F on O's site in amorphous Ga-Zn oxide (Ga:Zn = 1:2) by DD-PBE0 (remark: a learned potential made the glass; not checked against measurements) => standard deviation over sites of the Fermi level, counted upwards from the conduction band minimum, at which the ion takes two electrons and parts into a neutral O vacancy and a distant ion (charge +1) 0.25 eV
m-zirconia, vacancy-Sr pair (Vac_{O}–Sr_{Zr}), charge +1, spin 1/2, on the O site with 3 Zr at a mean 2.09 Å, about C1 symmetry, nucleus: Zr with 7 O at 2.02 to 2.38 Å, 2.34 Å from the atom with the most spin by DD-PBE0 on HSE06 geometries (remark: this charge is never the stable one; the isotropic part is numerically unsure by about 3 MHz; the isotropic part lacks core polarization) => a_iso(⁹¹Zr) 11.4 MHz
gas-phase oxidative addition NbCp(CO)3 + CH3CH2I → Nb(C2H5)CpI(CO)3 by ωB97M-V//ωB97X-D3(BJ) (remark: this method missed its lab check on transition metals' reaction enthalpies) => enthalpy of reaction at 298 K -172.4 kJ/mol, ΔrG(100 °C, 1 bar) -102.8 kJ/mol, ΔrG(200 °C, 1 bar) -83.8 kJ/mol, ΔrG(300 °C, 1 bar) -65.0 kJ/mol, ΔrG(400 °C, 1 bar) -46.3 kJ/mol
zinc oxide, substitutional Re impurity at the Zn site (Re_{Zn}), charge +2, spin 3/2, about Cs symmetry, nucleus: O with 3 Zn at 2.03 to 2.07 Å and 1 Re at 2.04 Å, 2.04 Å from the atom with the most spin by hybrid DFT (HSE06) => ¹⁷O principal hyperfine coupling constant (smallest in magnitude) -4.89 MHz, oxygen-17 hyperfine interaction tensor eigenvalue with the middle absolute value 5.03 MHz, oxygen-17 hyperfine interaction tensor eigenvalue farthest from zero -5.45 MHz, core-polarization contribution to the ¹⁷O isotropic hyperfine coupling constant 3.62 MHz